First-principles data

Q: What does r²SCAN+rVV10//rev-vdW-DF2 give for the (10-13) surface of VSi2 (space group P6222) (outer planes as cut: Si/Si2/V/Si2 at depths of 0.0/0.3/0.6/0.9 Å) (remark: not checked against measurements)?
A: The surface energy γ (at mid-range chemical potentials) is 2.51 J/m².

Task: estimate the RPBE on rescaled r²SCAN geometries (VASP) result for Sc solute atom at an Al lattice site, coherent TB on (111), in Al₃Sc intermetallic (space group #221) (reflection twin) (remark: not checked against measurements).
Answer: E_seg at the site nearest the fault plane, negative for binding 0.047 eV and E_seg at the most stable site near the fault, negative for binding -0.059 eV